formula  space group  functional  remark  mixing energy relative to SnPbGe3Si3 and SnPbC3Si3 in the Pm structure [meV per atom]
SnPbGe2CSi3  #6  DFT-PBEsol  doubtful: the cell and its end members may not have kept one structure  69.24